DFT results

| Compound | Space group | Functional | Result |
|---|---|---|---|
| ordered Hf₀.₇₅Zr₀.₂₅Se₂ | C2/m | r2SCAN+D3(BJ) | lattice constant a 12.38 Å; lattice constant b 7.511 Å; lattice constant c 6.500 Å; density 6.913 g/cm³; mean distance to the nearest neighbour 2.664 Å; β of the conventional cell 90.01 ° |
| Sn3GeTe4 | R3m | PBEsol | lattice constant a 8.783 Å; lattice constant c 10.85 Å |